Simulation summary

## M-phase (P21/c) Hf0.5Zr0.5O2 (111) film with 6 layers of metal ions and vacuum on both sides, Hf and Zr on alternating cation planes, unpassivated surfaces, 2 Y_Hf and 1 V_O per 49 Å² supercell, dopants in the first (outermost) cation layer
one-shot HSE06 on r2SCAN+rVV10 orbitals and geometries results
remark: not checked against measurements
ΔE_sol (host + bixbyite Y2O3 → doped host + monoclinic HfO2): -0.277 eV per Y